Calculated properties

## Si2CGe in P-4m2, neutral Ge-on-Si antisite (next to 2 C), 32-atom cell, from the pure elements
PET-MAD-S 1.6 (machine-learned potential) results
ΔEf: 0.50 eV

## theta-aluminum oxide in C2/m, (100)-oriented surface, film 17.4 angstroms in thickness
DFT-PBE results
electron affinity (EA): 2.57 eV
measured: Al2O3 (phase not stated): electron affinity 1 eV

## Si2C in Fd-3m, (001) surface, 4.0 Å film
DFT-PBEsol results
mean NN distance: 1.976 Å
z_max − z_min of the slab's atomic positions: 2.073 Å
shortest interatomic distance: 1.960 Å

## Al2Ga2GeO8 in Cm, neutral Ga-site vacancy (VGa) (4-fold site), 26-atom supercell
DFT-PBEsol results
mean radial displacement of the defect's first coordination shell (positive outward): 0.052 Å
largest host-atom relaxation distance: 0.250 Å

## NiW2TiGe8 in Pm
DFT-PBE results
E_form: -0.05 eV per atom

## InAlSc2N4 in Pmm2, neutral In on the Al site (InAl), -1.6% biaxial strain in the (001) plane of the ordered structure, 32-atom supercell
DFT-PBEsol results
theoretical maximum gap around the Fermi energy: 1.254 eV
theoretical highest occupied to lowest unoccupied eigenvalue gap: 1.254 eV

## Al2Ta3Ti3C4 in P3m1
r²SCAN+D3(BJ)-ATM results
E_form: -0.84 eV per atom

## NiTiSi2 in Pmn21, (100)-oriented surface, film 7.6 angstroms in thickness
PET-OMat-S (machine-learned potential) results
surface energy per unit area: 1.40 J/m^2

## Ga3In3Sb2As4 in Cm, (010)-oriented surface, film 12.8 angstroms in thickness
DFT-r2SCAN results
VBM depth below vacuum: 4.78 eV

## AlB2-type scandium diboride, (10-11)-oriented surface, film 10.7 angstroms in thickness
BLYP results
remark: doubtful: it includes the strain energy of another functional's geometry
surface energy per unit area: 1.98 J/m^2

## SnKCsCl6 in F-43m, (110)-oriented surface, film 14.9 angstroms in thickness
PBE0@PBE results
theoretical Eg: 4.76 eV

## Sn2SiGe3 in P3m1
PET-OMAD-S (machine-learned potential) results
lowest q = 0 optical phonon frequency ν_opt (minus sign if imaginary): 37.80 1/cm